HISS+SOC gives intermetallic AuZn<sub>5</sub> (space group P-62m, hexagonal) a theoretical band gap E<sub>g</sub> of 0.00 eV. r2SCAN meta-GGA gives BaSrCdAs<sub>2</sub> (barium strontium cadmium arsenide) (space group Cmc2<sub>1</sub>, orthorhombic) (-2% biaxial strain in the (001) plane) (remark: without LO-TO splitting) a highest optical phonon frequency at Γ of 185 cm^-1.